Computed values

wurtzite AlN (P6_3mc), V(Al)–Mg(Al) complex, charge -1, spin 3/2, about Cs symmetry, nucleus: Al with 4 N at 1.87 to 1.89 Å, 3.74 Å from the atom with the most spin, mean of 2 alike
functional: PBEsol on HSE06 geometries
remark: the isotropic part lacks core polarization
isotropic ²⁷Al hyperfine coupling a: -7.21 MHz
axial ²⁷Al hyperfine coupling b (A∥ = a + 2b): 0.33 MHz